With rev-vdW-DF2, we obtain for HCOOH adsorbed on the Ir(111) surface with 1.9 preadsorbed EtCp ligands per nm² (slab cell with a surface area of 1.61 nm²) a longest O-C bond length within the adsorbate of 1.33 Å, a C-H bond length within the adsorbate of 1.11 Å and a O-H bond length within the adsorbate of 1.01 Å.